Simulation summary

With BEEF-vdW, we obtain for the neutral Al vacancy (V_Al) (6-fold site) in Al11Sr3 (space group Immm, orthorhombic) (Al-rich limit, 42-atom supercell) (remark: doubtful: it includes the strain energy of another functional's geometry) a formation energy of 0.93 eV. With DFT (PBEsol), we obtain for a Pb dopant on an Ag site (Pb_Ag) (8-fold site) in Ag4Rb2S3 (space group C2/m, monoclinic) (6.25% Pb-doped) a calculated widest gap near the Fermi level of 0.260 eV and a calculated gap between filled and empty levels of 0.000 eV.